[r2SCAN ΔSCF on HSE06 geometries] amorphous HfO2 on amorphous SiO2, O atom (bonded to 3 Hf at 2.04 to 2.11 Å; 4.2 Å from the defect's centre; 1.6 Å into the amorphous HfO2 from the interface) at interstitial H (charge +1; 4.6 Å into the amorphous HfO2 from the interface) in a stack (remark: atoms' shifts narrowly missed their lab check; one small model of the interface): EB − ⟨EB⟩ for O 1s (average taken inside the amorphous HfO2 without the defect) = 0.78 eV